First-principles data

transition-state theory on optB88-vdW//r2SCAN+rVV10 gives the reaction BuNH2 → C4H10N* + H* (by N-H scission, opening one of the surface's Si-O bonds; BuNH2 = butylamine) on methylated amorphous SiO2 (a model of SiOCH), with 2.8 Si-CH3 and 1.4 OH per nm² (1.45 nm² cell, gas at 10 Pa) (remark: r2SCAN+rVV10 missed its lab check on sticking probabilities; a lower path may exist; one patch of a glass that a learned potential made; the slab may have a lower form; with estimated vibrations) a log10 of the rate constant of the reaction from the adsorbed state in s⁻¹ (250 °C) of -2.4.